{"formula": "O-deficient orthorhombic Pca2_1 ZrO2 with uncompensated vacancies on 1.56% of the O sites", "case": "(001) film at -2% biaxial strain, Zr32O63 cell, single domain, axis 1 the long one and 3 along the polarization as counted from fluorite", "xc": "LDA", "remark": "not checked against measurements", "clamped-film piezoelectric coefficient d33,f along the film normal [pm/V]": -3.67}
{"formula": "Be-doped wurtzite ZnO with Be on 8.33% of cation sites", "case": "(0001) film at +2% biaxial strain, one quasi-random Zn44Be4O48 cell, single domain", "xc": "r2SCAN", "remark": "the same calculation in r2SCAN+rVV10 missed its lab check", "clamped-film piezoelectric coefficient d33,f along the film normal [pm/V]": 7.88}
{"formula": "polar orthorhombic (Pca21) HfO2 with In on 6.25% of the cation sites and compensating vacancies on 1.56% of the O sites", "case": "(111) film at 0% biaxial strain, one quasi-random Hf30In2O63 cell, single domain, axis 1 the long one and 3 along the polarization as counted from fluorite", "xc": "PBEsol", "remark": "not checked against measurements", "clamped-film piezoelectric coefficient d33,f along the film normal [pm/V]": -1.66}
{"formula": "polar orthorhombic (Pca21) Hf0.5Zr0.5O2 with Mg on 3.12% of the cation sites and compensating vacancies on 1.56% of the O sites", "case": "(001) film at +2% biaxial strain, one quasi-random Zr16Hf15MgO63 cell, single domain, axis 1 the long one and 3 along the polarization as counted from fluorite", "xc": "r2SCAN", "remark": "not checked against measurements", "clamped-film piezoelectric coefficient d33,f along the film normal [pm/V]": -5.52}
{"formula": "La-doped wurtzite AlN with La on 33.3% of cation sites", "case": "(0001) film at -3% biaxial strain, one quasi-random Al32La16N48 cell, single domain", "xc": "r²SCAN+rVV10", "remark": "this method missed its lab check; functionals disagree widely", "clamped-film piezoelectric coefficient d33,f along the film normal [pm/V]": 1.41}
{"formula": "La-doped wurtzite GaN with La on 8.33% of cation sites", "case": "(0001) film at +2% biaxial strain, one quasi-random Ga44La4N48 cell, single domain", "xc": "r2SCAN", "remark": "the same calculation in r2SCAN+rVV10 missed its lab check", "clamped-film piezoelectric coefficient d33,f along the film normal [pm/V]": 3.59}
{"formula": "polar orthorhombic (Pca21) Hf0.5Zr0.5O2 with Al on 6.25% of the cation sites and compensating vacancies on 1.56% of the O sites", "case": "(001) film at -3% biaxial strain, one quasi-random Hf15Zr15Al2O63 cell, single domain, axis 1 the long one and 3 along the polarization as counted from fluorite", "xc": "r²SCAN+rVV10", "remark": "not checked against measurements", "clamped-film piezoelectric coefficient d33,f along the film normal [pm/V]": -0.51}
{"formula": "polar orthorhombic (Pca21) HfO2 with Al on 12.5% of the cation sites and compensating vacancies on 3.12% of the O sites", "case": "(001) film at 0% biaxial strain, one quasi-random Hf28Al4O62 cell, single domain, axis 1 the long one and 3 along the polarization as counted from fluorite", "xc": "r2SCAN", "remark": "not checked against measurements; a more distorted form of the stress-free polar phase is lower", "clamped-film piezoelectric coefficient d33,f along the film normal [pm/V]": -7.25}
{"formula": "wurtzite Al0.67Sc0.33N with Ga on 16.7% of the cation sites", "case": "(0001) film at -1% biaxial strain, one quasi-random Al24Sc16Ga8N48 cell, single domain", "xc": "PBEsol", "remark": "the same calculation in r2SCAN+rVV10 missed its lab check", "clamped-film piezoelectric coefficient d33,f along the film normal [pm/V]": 9.08}
{"formula": "Lu-doped wurtzite GaN with Lu on 16.7% of cation sites", "case": "(0001) film at -2% biaxial strain, one quasi-random Ga40Lu8N48 cell, single domain", "xc": "PBEsol", "remark": "the same calculation in r2SCAN+rVV10 missed its lab check", "clamped-film piezoelectric coefficient d33,f along the film normal [pm/V]": 2.35}
{"formula": "magnesium- and titanium-codoped wurtzite AlN, with 8.33% and 8.33% of cation sites occupied, respectively", "case": "(0001) film at -3% biaxial strain, one quasi-random Al40Mg4Ti4N48 cell, single domain", "xc": "LDA", "remark": "the same calculation in r2SCAN+rVV10 missed its lab check", "clamped-film piezoelectric coefficient d33,f along the film normal [pm/V]": 3.41}
{"formula": "zinc- and silicon-codoped wurtzite GaN, with 16.7% and 16.7% of cation sites occupied, respectively", "case": "(0001) film at -2% biaxial strain, one quasi-random Ga32Zn8Si8N48 cell, single domain", "xc": "r²SCAN+rVV10", "remark": "this method missed its lab check", "clamped-film piezoelectric coefficient d33,f along the film normal [pm/V]": 1.18}
{"formula": "O-deficient orthorhombic Pca2_1 Hf0.5Zr0.5O2 with uncompensated vacancies on 1.56% of the O sites", "case": "(111) film at 0% biaxial strain, one quasi-random Hf16Zr16O63 cell, single domain, axis 1 the long one and 3 along the polarization as counted from fluorite", "xc": "LDA", "remark": "not checked against measurements", "clamped-film piezoelectric coefficient d33,f along the film normal [pm/V]": -2.06}
{"formula": "vacancy-compensated Sr-doped Pca2₁ ZrO2, Sr on 6.25% of cation sites and vacancies on 3.12% of O sites", "case": "(111) film at 0% biaxial strain, one quasi-random Zr30Sr2O62 cell, single domain, axis 1 the long one and 3 along the polarization as counted from fluorite", "xc": "PBEsol", "remark": "not checked against measurements", "clamped-film piezoelectric coefficient d33,f along the film normal [pm/V]": -3.59}
{"formula": "vacancy-compensated Sc-doped Pca2₁ HfO2, Sc on 6.25% of cation sites and vacancies on 1.56% of O sites", "case": "(111) film at +2% biaxial strain, one quasi-random Hf30Sc2O63 cell, single domain, axis 1 the long one and 3 along the polarization as counted from fluorite", "xc": "r²SCAN+rVV10", "remark": "not checked against measurements", "clamped-film piezoelectric coefficient d33,f along the film normal [pm/V]": 0.06}
{"formula": "La-doped wurtzite Al0.75Sc0.25N with La on 16.7% of cation sites", "case": "(0001) film at -3% biaxial strain, one quasi-random Al28Sc12La8N48 cell, single domain", "xc": "LDA", "remark": "the same calculation in r2SCAN+rVV10 missed its lab check", "clamped-film piezoelectric coefficient d33,f along the film normal [pm/V]": 4.95}